[DFT-r2SCAN] Ru (P63/mmc), Ta on Ru's site, 96-site supercell: middle principal value of the elastic dipole tensor = 8.0 eV, highest principal value of the elastic dipole tensor = 10.4 eV